{"formula": "the gas-phase reaction Mo(EtCp)2H2 + NH3 → Mo(EtCp)2H(NH2) + H2", "xc": "r2SCAN-D4//PBE0-D3(BJ)", "remark": "not checked against measurements", "ΔH_rxn at 298 K [kJ/mol]": 53.0}
{"formula": "clean TiN(100) surface", "case": "surface Ti atom (bonded to 5 N, and to O of the adsorbate; level with the adsorbate-free surface's top heavy atom; one of 2 alike) beside reacted tBuCOOH (split into C5H9O2 (on Ti) and H (on Ti)), surface concentration Γ = 0.86 nm⁻²", "xc": "r2SCAN ΔSCF on r2SCAN+rVV10 geometries", "remark": "its lab check passed, but had no case like this; other products may be lower", "XPS chemical shift of Ti 2p3/2 from the substrate component [eV]": 0.41, "initial-state Ti 2p3/2 chemical shift referenced to the substrate signal [eV]": 0.49, "core-hole screening contribution to the Ti 2p3/2 BE shift relative to the substrate signal [eV]": -0.08}
{"formula": "aqueous conversion of [TiOCl(H2O)4]⁺ (distorted octahedral, singlet) to [TiOCl(H2O)3]⁺ (trigonal bipyramidal, singlet)", "case": "balancing H2O in the liquid state", "xc": "ωB97M-V/SMD//B3LYP-D4 with no outer waters", "remark": "not checked against measurements", "standard ΔG at 25 °C [kJ/mol]": 16.5}
{"formula": "amorphous SiO2 with 4.1 Si-CH3 per nm²", "case": "C atom (in a molecule with no bond to the surface; bonded to H and 2 C; one of 5 alike) of intact adsorbed benzaldehyde, coverage 0.69 per nm²", "xc": "HSE06 ΔSCF on r2SCAN+rVV10 geometries", "remark": "its lab check passed, but had no case like this; one small patch, and a learned potential made the glass; at best metastable, as a reacted form is lower", "C 1s core ionization energy (relative to the vacuum level of the surface with no adsorbate, calibrated using one experimental peak) [eV]": 289.70}
{"formula": "Si₀.₅Ge₀.₅(100)(2×1) surface with one hydrogen atom bonded to each end of every dimer", "case": "C atom (in C3H7O2; bonded to H, 2 O and C) of reacted EtCOOH (turned into C3H7O2 (with H from the slab, on Si)), surface concentration Γ = 0.82 nm⁻²", "xc": "r2SCAN ΔSCF on r2SCAN+rVV10 geometries", "remark": "not checked against measurements; one random arrangement of the alloy; other products may be lower", "core-level C 1s binding-energy shift (relative to C bonded to 2 O and C in gaseous EtCOOH) [eV]": -2.53, "initial-state part of the C 1s shift (relative to C bonded to 2 O and C in gaseous EtCOOH) [eV]": -0.28, "final-state (screening) part of the C 1s shift (relative to C bonded to 2 O and C in gaseous EtCOOH) [eV]": -2.25}
{"formula": "gaseous CH2ClI", "case": "name: chloroiodomethane", "xc": "ωB97M-V//ωB97X-D3(BJ)", "I 5p component of the MO hosting the attached electron after dissociation of the anion [%]": 99, "square root of the mean-square radius of the fragmented anion's excess-electron orbital [Å]": 1.6}
{"formula": "w-AlN:Lu with Lu at 33.3% of cation sites", "case": "(0001) film, biaxial strain ε = 0%, one quasi-random cation arrangement in an Al₃₂Lu₁₆N₄₈ cell", "xc": "DFT (LDA)", "remark": "not checked against measurements", "cell length a [Å]": 3.290, "c-axis lattice constant [Å]": 5.052}
{"formula": "AlN(0001) with NH₃ adsorbed on a quarter of the first-layer Al atoms and NH₂ on all the others", "case": "surface N atom (bonded to 2 H and N; accepting an H bond from N, donating an H bond to F; 1.1 Å above the adsorbate-free surface's top heavy atom) beside reacted F2 (split into HF (with H from the slab, with no bond to the surface) and F (on Al)), surface concentration Γ = 1.00 nm⁻²", "xc": "PBEsol ΔSCF on r2SCAN+rVV10 geometries", "remark": "its lab check passed, but had no case like this; the slab has an unscreened polarization field; the slab's own field lowers the top's lines by roughly 0.55 eV against the substrate's; other products may be lower", "N 1s core ionization energy (relative to the vacuum level of the surface with no adsorbate, calibrated using one experimental peak) [eV]": 404.33, "XPS chemical shift of N 1s from the substrate component [eV]": 3.48}